Calculated properties

At the DFT (r2SCAN) level, interstitial F solute at the symmetric tilt grain boundary of C11b MoSi2 with boundary plane (114) and tilt axis [1-10] (A = 0.81 nm² per solute) (remark: not checked against measurements) shows a segregation energy from an interstitial site in bulk MoSi2 (negative if bound) (most stable site) of -3.43 eV.